Computed values

trigonal Cd6SeS2Te3 (P31m); PW91 (remark: doubtful: it includes the strain energy of another functional's geometry); mixing enthalpy with respect to P3m1 Cd2STe and P3m1 Cd2SeTe -0.997 meV atom⁻¹